Mg2AgAl (P63/mmc) by EAM (force field) (remark: without LO-TO splitting) => highest Γ-point phonon frequency 291 1/cm
MnP-type PdSn by PBEsol (remark: doubtful) => index of refraction at 193 nm 1.207
BaAl2Hf2O8 (P-3), using the BaAl2Ti2O8 cell parameters by PBEsol => bulk modulus B 107 GPa
NiCr2SnO6 (R3) by PBEsol+SOC => largest local spin magnetic moment μ_spin 2.813 Bohr magnetons, largest magnitude of the atomic orbital moment μL 0.136 Bohr magnetons
Sc2RuNi (P4/mmm) by r²SCAN => mean atomic volume 15.9 Å3/atom
ZnGa2SiO6 (P-6m2), under an applied pressure of 2 GPa by rev-vdW-DF2 => mean atomic volume 10.5 Å3/atom
BaMgZn2 (R3m) by PET-OMat-S (machine-learned potential) => ΔHf -0.13 eV/atom
Au3Ag4 (Immm), uniaxial strain ∥ [100]: +1.5% by SevenNet-l3i5 (machine-learned potential) => mean atomic volume 18.1 Å3/atom
PbZnTe2 (R3m) by evGW0@r2SCAN => calculated band gap 1.24 eV
Co2RhAl4 (R-3m) by N12 => mean atomic volume 13.1 Å3/atom
AgCu2Al4 (R-3m), under an applied pressure of 4 GPa by PBEsol => calculated band gap 0.00 eV
delafossite AgAlO2 (R-3m), -0.75% uniaxial strain along [11-20] by r²SCAN (remark: doubtful) => hole eff. mass (directional harmonic avg.) 1.133 m_0
Co2AlGa2 (P-3m1) by MACE-MPA-0 (machine-learned potential) => mean atomic volume 13.8 Å3/atom
Ti2MnRh2NiGa2 (P-4m2) by PBEsol => calculated band gap 0.00 eV
Hg2CdTe3 (I4/mmm) by HSE06 => electronic DOS in a window of about ±0.2 eV centered on the Fermi energy 0.392 states/eV per atom
CaCoSb2 (P4/nmm) by PBEsol => ΔHf -0.49 eV/atom